Simulation summary

At the rev-vdW-DF2 level, the reaction Ru(cymene)(chd)* → Ru(chd)* + cymene* on Ru(10-15) precovered with 5.9 O per nm² (1.69 nm² cell, chd: 1,3-cyclohexadiene, cymene: p-cymene) (remark: this method missed its lab check on clean surfaces' barriers; the layer rearranges into a higher form than its reference, and a lower one may exist; an adsorbate's ring lies on the surface, and has nearly left its metal; an adsorbed state may be short-lived; it may split as it lands; the barrier may be far too high, as the path may not begin at the reactant's lowest pose; the search may have missed a lower arrangement of the layer; the path may rise further; only an estimate, as no saddle converged) shows an intrinsic activation energy of the surface step, from the adsorbed reactant of 0.69 eV. At the optB88-vdW//rev-vdW-DF2 level, the reaction Hf(CH3O)(MeCp)(CH3)* → Hf(MeCp)(CH3)* + CH3O* on Hf/N-terminated HfN(100) (remark: the same calculation in rev-vdW-DF2 missed its lab check) shows an intrinsic activation energy of the surface step, from the adsorbed reactant of 1.15 eV. At the optB88-vdW//rev-vdW-DF2 level, the step CH3CH2OH* → CH3CH2O* + H* on hfac-precovered Ir(111) (1.9 hfac/nm²) (1.61 nm² cell, hfac: hexafluoroacetylacetonate) (remark: the same calculation in rev-vdW-DF2 missed its lab check on clean surfaces' barriers) shows an intrinsic activation energy of the surface step, from the adsorbed reactant of 1.05 eV and an activation energy of the reverse reaction from the separately adsorbed products of 0.51 eV. According to rev-vdW-DF2, the reaction chd* → cyclo[CH2CHCHCHCHCH]* + H* on Rh(111) precovered with 1.9 (EtCp) per nm² (1.57 nm² cell, chd: 1,3-cyclohexadiene) (remark: this method missed its lab check on clean surfaces' barriers) has an intrinsic activation energy of the surface step, from the adsorbed reactant of 0.35 eV.